First-principles data

formula; case; method; volume per cation [Å³]; mean in-plane stress (tensile positive) [GPa]
Zn-substituted polar orthorhombic ZrO₂ with Zn on 3.12% of cation sites and 1.56% of the O sites vacant to compensate it; clamped to the polar phase's (111) plane at 0% biaxial strain, in its own lowest orientation, one quasi-random Zr31ZnO63 cell; r²SCAN+rVV10; 33.96; 0.4